{"compound": "ruthenium substituting for nickel at the coincidence interface of NiAl(110) with body-centered cubic tantalum (110)", "system": "substituting on the most open Ni site, one solute atom per 0.70 nm², matched at 2:3 surface cells, rotated by 0°, Ta strained by 0.1% and 0.1%", "method": "r²SCAN", "remark": "not checked against measurements; an idealized interface, with no sites tried inside the Ta", "energy change on moving the solute from a substitutional site in bulk NiAl to the segregation site [eV]": -0.17}
{"compound": "Co_Ni substitutional defect at the Σ9 (221)[1-10] symmetric tilt GB in NiAl (CsCl type)", "system": "substituting for Ni 1.3 Å from the boundary plane, one solute atom per 0.74 nm²", "method": "r²SCAN", "remark": "not checked against measurements", "energy change on moving the solute from a substitutional site in bulk NiAl to the segregation site [eV]": 0.41}
{"compound": "Mo-for-Ni substitution at the coincidence-site-lattice interface of NiAl(110) with O-terminated α-quartz SiO2(0001)", "system": "substituting for Ni 1.3 Å from the interface plane, one solute atom per 1.74 nm², matched at 15:8 surface cells, rotated by 30°, SiO2 strained by 2.9% and 0.8%", "method": "r²SCAN", "remark": "not checked against measurements; an idealized interface, with no sites tried inside the SiO2; the partner has distorted", "energy change on moving the solute from a substitutional site in bulk NiAl to the segregation site [eV]": -0.62}